First-principles data

Q: What does r2SCAN+rVV10 give for Hg3In2Ga4S12 (I-4)?
A: The formation energy is -0.65 eV/atom.

Q: What does PBEsol give for the Si(001) surface with 2 Ge, 1 Si and 2 H atoms added (configuration 525819)?
A: The energy from the start is -1.07 eV.